Relaxed structures from a DFT study of the etch step *NH2 + *NH → *N + NH3(g) (NH3 forming from NH2 and a neighbouring NH; once the site has reacted with 3 HBr) on bare ZrN(100)

They can include metastable forms and reference structures, such as a clean host or a free molecule. Learned potentials proposed many of the starting structures, and made any amorphous part.

A slab (Br3N51Zr52), relaxed in r2SCAN+rVV10 with the first 52 atoms held:
106
Lattice="11.6696 0 0 0 11.6696 0 0 0 22.5" pbc="T T F"
N 0 0 6
Zr 2.244 0.449 6
N 4.488 0.898 6
Zr 6.732 1.346 6
N 8.977 1.795 6
Zr 11.221 2.244 6
N 1.795 2.693 6
Zr 4.04 3.142 6
N 6.284 3.591 6
Zr 8.528 4.04 6
N 10.772 4.488 6
Zr 1.346 4.937 6
N 3.591 5.386 6
Zr 5.835 5.835 6
N 8.079 6.284 6
Zr 10.323 6.732 6
N 0.898 7.181 6
Zr 3.142 7.63 6
N 5.386 8.079 6
Zr 7.63 8.528 6
N 9.874 8.977 6
Zr 0.449 9.425 6
N 2.693 9.874 6
Zr 4.937 10.323 6
N 7.181 10.772 6
Zr 9.425 11.221 6
Zr 0 0 8.289
N 2.244 0.449 8.289
Zr 4.488 0.898 8.289
N 6.732 1.346 8.289
Zr 8.977 1.795 8.289
N 11.221 2.244 8.289
Zr 1.795 2.693 8.289
N 4.04 3.142 8.289
Zr 6.284 3.591 8.289
N 8.528 4.04 8.289
Zr 10.772 4.488 8.289
N 1.346 4.937 8.289
Zr 3.591 5.386 8.289
N 5.835 5.835 8.289
Zr 8.079 6.284 8.289
N 10.323 6.732 8.289
Zr 0.898 7.181 8.289
N 3.142 7.63 8.289
Zr 5.386 8.079 8.289
N 7.63 8.528 8.289
Zr 9.874 8.977 8.289
N 0.449 9.425 8.289
Zr 2.693 9.874 8.289
N 4.937 10.323 8.289
Zr 7.181 10.772 8.289
N 9.425 11.221 8.289
N 0.008 0.012 10.612
Zr 2.252 0.435 10.587
Zr 6.717 1.35 10.56
N 8.97 1.803 10.62
Zr 11.219 2.234 10.563
N 1.794 2.695 10.621
Zr 4.047 3.122 10.565
N 6.284 3.591 10.634
Zr 8.52 4.059 10.565
N 10.773 4.486 10.62
Zr 1.349 4.948 10.563
N 3.598 5.379 10.621
Zr 5.851 5.831 10.559
Zr 10.316 6.746 10.589
N 0.889 7.169 10.608
Zr 3.127 7.64 10.598
N 5.389 8.088 10.628
Zr 7.641 8.506 10.557
N 9.859 8.973 10.613
Zr 0.449 9.426 10.562
N 2.71 9.879 10.615
Zr 4.927 10.345 10.557
N 7.178 10.763 10.625
Zr 9.438 11.211 10.597
N 4.487 0.895 10.652
N 8.08 6.286 10.652
Zr 11.647 0.065 12.813
N 6.737 1.363 12.844
Zr 8.985 1.771 12.772
Zr 1.805 2.678 12.779
Zr 6.284 3.59 12.793
Zr 10.764 4.503 12.779
Zr 3.58 5.41 12.772
N 5.83 5.819 12.841
Zr 0.92 7.117 12.811
Zr 5.377 8.061 12.779
N 7.632 8.538 12.825
Zr 9.799 8.963 12.824
Zr 2.767 9.888 12.825
N 4.934 10.313 12.825
Zr 7.192 10.791 12.778
N 2.24 0.456 12.877
N 11.224 2.237 12.886
N 4.046 3.16 12.851
N 8.521 4.022 12.85
N 1.344 4.943 12.886
N 10.326 6.725 12.879
N 3.159 7.631 12.947
N 9.412 11.22 12.948
Zr 4.472 0.9 12.966
Zr 8.097 6.281 12.967
Br 0.452 9.427 14.695
Br 4.518 0.832 15.608
Br 8.038 6.349 15.608

A slab (Br3N51Zr52), relaxed in r2SCAN+rVV10 with the first 52 atoms held:
106
Lattice="11.6696 0 0 0 11.6696 0 0 0 22.5" pbc="T T F"
N 0 0 6
Zr 2.244 0.449 6
N 4.488 0.898 6
Zr 6.732 1.347 6
N 8.977 1.795 6
Zr 11.221 2.244 6
N 1.795 2.693 6
Zr 4.04 3.142 6
N 6.284 3.591 6
Zr 8.528 4.04 6
N 10.772 4.488 6
Zr 1.347 4.937 6
N 3.591 5.386 6
Zr 5.835 5.835 6
N 8.079 6.284 6
Zr 10.323 6.732 6
N 0.898 7.181 6
Zr 3.142 7.63 6
N 5.386 8.079 6
Zr 7.63 8.528 6
N 9.874 8.977 6
Zr 0.449 9.425 6
N 2.693 9.874 6
Zr 4.937 10.323 6
N 7.181 10.772 6
Zr 9.425 11.221 6
Zr 0 0 8.289
N 2.244 0.449 8.289
Zr 4.488 0.898 8.289
N 6.732 1.347 8.289
Zr 8.977 1.795 8.289
N 11.221 2.244 8.289
Zr 1.795 2.693 8.289
N 4.04 3.142 8.289
Zr 6.284 3.591 8.289
N 8.528 4.04 8.289
Zr 10.772 4.488 8.289
N 1.347 4.937 8.289
Zr 3.591 5.386 8.289
N 5.835 5.835 8.289
Zr 8.079 6.284 8.289
N 10.323 6.732 8.289
Zr 0.898 7.181 8.289
N 3.142 7.63 8.289
Zr 5.386 8.079 8.289
N 7.63 8.528 8.289
Zr 9.874 8.977 8.289
N 0.449 9.425 8.289
Zr 2.693 9.874 8.289
N 4.937 10.323 8.289
Zr 7.181 10.772 8.289
N 9.425 11.221 8.289
N 11.667 0.013 10.614
Zr 2.235 0.434 10.599
N 4.5 0.886 10.618
Zr 6.752 1.35 10.563
Zr 11.198 2.231 10.556
N 1.782 2.697 10.614
Zr 4.045 3.139 10.568
N 6.284 3.597 10.631
Zr 8.527 4.023 10.56
N 10.773 4.482 10.62
Zr 1.349 4.946 10.564
N 3.59 5.388 10.621
Zr 5.83 5.85 10.563
N 8.079 6.281 10.628
Zr 10.33 6.747 10.597
N 0.907 7.169 10.611
Zr 3.14 7.643 10.587
N 5.388 8.082 10.649
Zr 7.623 8.525 10.555
N 9.852 8.983 10.614
Zr 0.45 9.424 10.562
N 2.706 9.874 10.615
Zr 4.932 10.308 10.556
N 7.18 10.77 10.635
Zr 9.439 11.227 10.588
N 8.977 1.793 10.652
Zr 11.656 0.072 12.823
Zr 4.462 0.903 12.77
N 11.232 2.235 12.823
Zr 1.815 2.679 12.768
Zr 6.285 3.584 12.785
N 8.511 4.046 12.835
Zr 10.76 4.5 12.781
Zr 3.591 5.401 12.782
N 5.846 5.816 12.845
Zr 8.097 6.292 12.782
Zr 0.904 7.109 12.814
N 7.653 8.534 12.826
Zr 9.815 8.956 12.812
Zr 2.765 9.891 12.824
N 4.925 10.331 12.827
Zr 7.192 10.779 12.791
N 2.242 0.454 12.947
N 6.716 1.35 12.852
N 4.053 3.153 12.907
N 1.346 4.941 12.884
N 10.316 6.719 12.945
N 3.147 7.627 12.88
N 9.415 11.215 12.883
Zr 8.972 1.776 12.966
Zr 5.375 8.067 12.959
Br 0.44 9.403 14.695
Br 9.034 1.898 15.607
Br 5.463 8.135 15.6

A slab (Br3N51Zr52), relaxed in r2SCAN+rVV10 with the first 52 atoms held:
106
Lattice="11.6696 0 0 0 11.6696 0 0 0 22.5" pbc="T T F"
N 0 0 6
Zr 2.244 0.449 6
N 4.488 0.898 6
Zr 6.732 1.347 6
N 8.977 1.795 6
Zr 11.221 2.244 6
N 1.795 2.693 6
Zr 4.04 3.142 6
N 6.284 3.591 6
Zr 8.528 4.04 6
N 10.772 4.488 6
Zr 1.347 4.937 6
N 3.591 5.386 6
Zr 5.835 5.835 6
N 8.079 6.284 6
Zr 10.323 6.732 6
N 0.898 7.181 6
Zr 3.142 7.63 6
N 5.386 8.079 6
Zr 7.63 8.528 6
N 9.874 8.977 6
Zr 0.449 9.425 6
N 2.693 9.874 6
Zr 4.937 10.323 6
N 7.181 10.772 6
Zr 9.425 11.221 6
Zr 0 0 8.289
N 2.244 0.449 8.289
Zr 4.488 0.898 8.289
N 6.732 1.347 8.289
Zr 8.977 1.795 8.289
N 11.221 2.244 8.289
Zr 1.795 2.693 8.289
N 4.04 3.142 8.289
Zr 6.284 3.591 8.289
N 8.528 4.04 8.289
Zr 10.772 4.488 8.289
N 1.347 4.937 8.289
Zr 3.591 5.386 8.289
N 5.835 5.835 8.289
Zr 8.079 6.284 8.289
N 10.323 6.732 8.289
Zr 0.898 7.181 8.289
N 3.142 7.63 8.289
Zr 5.386 8.079 8.289
N 7.63 8.528 8.289
Zr 9.874 8.977 8.289
N 0.449 9.425 8.289
Zr 2.693 9.874 8.289
N 4.937 10.323 8.289
Zr 7.181 10.772 8.289
N 9.425 11.221 8.289
Zr 7.654 8.519 10.547
N 11.666 0.008 10.623
Zr 2.228 0.445 10.586
N 4.485 0.899 10.621
Zr 6.737 1.357 10.568
N 8.992 1.799 10.615
Zr 11.236 2.232 10.556
N 1.793 2.692 10.649
Zr 4.027 3.138 10.563
N 6.277 3.593 10.624
Zr 8.525 4.051 10.575
N 10.778 4.487 10.634
Zr 1.358 4.928 10.557
N 3.595 5.388 10.62
Zr 5.848 5.833 10.573
Zr 10.32 6.75 10.572
N 0.89 7.159 10.621
Zr 3.125 7.638 10.585
N 5.393 8.085 10.615
N 9.863 8.97 10.642
Zr 0.436 9.424 10.57
N 2.701 9.882 10.611
Zr 4.925 10.329 10.561
N 7.177 10.764 10.615
Zr 9.442 11.204 10.603
N 8.086 6.288 10.656
N 7.592 8.56 12.749
Zr 11.648 0.061 12.832
Zr 4.472 0.903 12.781
Zr 8.969 1.773 12.772
N 11.215 2.224 12.828
N 4.059 3.154 12.845
Zr 6.296 3.596 12.783
Zr 10.769 4.489 12.785
N 1.345 4.962 12.827
Zr 3.594 5.404 12.78
N 10.37 6.698 12.806
Zr 0.922 7.119 12.813
Zr 5.378 8.073 12.77
Zr 2.76 9.884 12.813
Zr 7.189 10.795 12.769
N 2.247 0.454 12.879
N 6.719 1.361 12.907
N 8.532 4.036 12.906
N 5.849 5.831 12.9
Zr 8.102 6.29 12.902
N 3.158 7.625 12.93
Zr 9.76 8.926 12.928
N 4.927 10.326 12.88
Zr 1.809 2.679 12.956
N 9.41 11.206 12.955
Br 0.536 9.425 14.697
Br 8.729 7.432 15.405
Br 1.743 2.781 15.601

A slab (Br3N51Zr52), relaxed in r2SCAN+rVV10 with the first 52 atoms held:
106
Lattice="11.6696 0 0 0 11.6696 0 0 0 22.5" pbc="T T F"
N 0 0 6
Zr 2.244 0.449 6
N 4.488 0.898 6
Zr 6.732 1.347 6
N 8.977 1.795 6
Zr 11.221 2.244 6
N 1.795 2.693 6
Zr 4.04 3.142 6
N 6.284 3.591 6
Zr 8.528 4.04 6
N 10.772 4.488 6
Zr 1.347 4.937 6
N 3.591 5.386 6
Zr 5.835 5.835 6
N 8.079 6.284 6
Zr 10.323 6.732 6
N 0.898 7.181 6
Zr 3.142 7.63 6
N 5.386 8.079 6
Zr 7.63 8.528 6
N 9.874 8.977 6
Zr 0.449 9.425 6
N 2.693 9.874 6
Zr 4.937 10.323 6
N 7.181 10.772 6
Zr 9.425 11.221 6
Zr 0 0 8.289
N 2.244 0.449 8.289
Zr 4.488 0.898 8.289
N 6.732 1.347 8.289
Zr 8.977 1.795 8.289
N 11.221 2.244 8.289
Zr 1.795 2.693 8.289
N 4.04 3.142 8.289
Zr 6.284 3.591 8.289
N 8.528 4.04 8.289
Zr 10.772 4.488 8.289
N 1.347 4.937 8.289
Zr 3.591 5.386 8.289
N 5.835 5.835 8.289
Zr 8.079 6.284 8.289
N 10.323 6.732 8.289
Zr 0.898 7.181 8.289
N 3.142 7.63 8.289
Zr 5.386 8.079 8.289
N 7.63 8.528 8.289
Zr 9.874 8.977 8.289
N 0.449 9.425 8.289
Zr 2.693 9.874 8.289
N 4.937 10.323 8.289
Zr 7.181 10.772 8.289
N 9.425 11.221 8.289
Zr 1.355 4.961 10.548
N 0.009 0.011 10.609
Zr 2.251 0.436 10.575
Zr 6.712 1.35 10.562
N 8.968 1.794 10.615
Zr 11.218 2.232 10.557
N 1.791 2.697 10.629
Zr 4.044 3.137 10.57
N 6.277 3.588 10.627
Zr 8.516 4.046 10.57
N 10.779 4.485 10.615
Zr 5.821 5.825 10.578
N 8.077 6.289 10.607
Zr 10.34 6.75 10.604
N 0.904 7.17 10.643
Zr 3.124 7.629 10.568
N 5.383 8.091 10.627
Zr 7.644 8.522 10.564
N 9.867 8.973 10.612
Zr 0.452 9.411 10.571
N 2.709 9.869 10.629
Zr 4.924 10.349 10.556
N 7.178 10.769 10.621
Zr 9.442 11.208 10.596
N 4.483 0.903 10.653
N 3.586 5.386 10.662
Zr 11.645 0.062 12.812
N 6.735 1.361 12.836
Zr 8.98 1.777 12.77
Zr 1.799 2.686 12.779
Zr 6.279 3.598 12.792
Zr 10.749 4.495 12.768
N 1.314 4.896 12.752
Zr 8.099 6.284 12.774
N 3.175 7.678 12.801
Zr 5.386 8.065 12.772
Zr 9.813 8.957 12.825
Zr 2.761 9.898 12.824
N 4.928 10.314 12.822
Zr 7.195 10.783 12.78
N 2.241 0.464 12.867
N 11.221 2.236 12.879
N 4.036 3.161 12.857
N 8.514 4.025 12.906
Zr 3.58 5.412 12.901
N 5.834 5.833 12.914
Zr 0.947 7.065 12.934
N 7.64 8.531 12.887
N 9.41 11.226 12.938
Zr 4.472 0.902 12.964
N 10.34 6.714 12.954
Br 0.437 9.521 14.697
Br 2.397 6.08 15.393
Br 4.562 0.779 15.605
